Computed values

## Cs3Tl3CrBr8 (space group C2/m)
r2SCAN+U+rVV10 results
calculated band-gap energy: 1.4 eV

## NaMg4(AsO4)3 (space group I-42d)
HSE06 results
calculated band-gap energy: 5.6 eV

## TbHICl (space group R3m)
r2SCAN+rVV10 results
remark: 4f levels left out
calculated band-gap energy: 3.8 eV

## C5H9N9O2S (space group P-1)
HSE06 results
calculated band-gap energy: 3.7 eV

## Ca2Bi (space group P4/nmm)
HSE06 results
calculated band-gap energy: 0.0 eV

## Sr2CaP2 (space group Ibam)
HSE06 results
calculated band-gap energy: 2.0 eV

## SrGaMoO5 (space group C2/c)
HSE06 results
calculated band-gap energy: 1.5 eV

## RbTmP4O12 (space group P21/c)
HSE06 results
remark: 4f levels left out
calculated band-gap energy: 7.6 eV

## CdPd2(PO4)2 (space group Fddd)
HSE06 results
calculated band-gap energy: 2.6 eV

## Li2SrTiO4 (space group P3121)
HSE06 results
calculated band-gap energy: 5.9 eV

## Hf2SeS2 (space group Immm)
HSE06 results
calculated band-gap energy: 0.0 eV

## LaZn3Sb3 (space group P63/mmc)
HSE06 results
calculated band-gap energy: 0.2 eV